DFT results

PBEsol run on AuInSe2 in No. 156 finished: D(E) averaged from about 0.2 eV below to about 0.2 eV above E_F = 0.192 states/eV per atom, ⟨v_F⟩ = 3.071 10⁵ m/s
r²SCAN+D3(BJ) run on NbMoSe4 in Cm finished: calculated band gap E_g = 0.00 eV
r²SCAN run on marcasite-type OsP2 in No. 58, -2% [100] uniaxial strain (remark: doubtful) finished: average high-frequency dielectric constant = 16.34, directionally averaged long-wavelength refractive index = 4.042
PET-OMat-S (machine-learned potential) run on Pd2FeNiO4 in No. 12 finished: lowest zone-centre optic mode frequency (negative when imaginary) = 94.70 cm-1
PBEsol run on In2GaAlN4 in Pm, +2% uniaxial strain along [001], other dimensions held finished: elastic strain energy = 3.928 meV atom⁻¹, longitudinal stress in uniaxial tension (+) or compression (−) = 4.936 GPa
BLYP run on BiTeI, 2D form, strained +1% along both in-plane axes (remark: doubtful) finished: ionization energy = 5.89 eV
PET-OMat-S (machine-learned potential) run on NiAl in No. 166, (0001)-plane biaxial strain: +1.6%, cell clamped out of plane (remark: without LO-TO splitting) finished: maximum zone-center phonon frequency (no LO-TO splitting) = 323 cm-1
PET-MAD-S 1.6 (machine-learned potential) run on Hf2CuAl3 in No. 8 finished: average volume per atom = 16.7 Å3/atom